Computed values

Crystal & Case & Method & Remark & C_Q(¹⁷O) [MHz] \\
\hline
low-density a-InGaZnO$_4$ model with ρ = 5.53 g·cm⁻³ & O atom (bonded to 1 Ga and 2 Zn; 3.61 Å from the defect) at an O vacancy (charge 0; the missing O was bonded to 1 In and 2 Ga; nearest metals Ga at 1.5 Å, In at 1.7 Å, Ga at 2.5 Å, Zn at 3.3 Å and In at 3.4 Å) & HSE06 on r²SCAN geometries & such values missed their lab check; a learned potential made the glass & 4.66 \\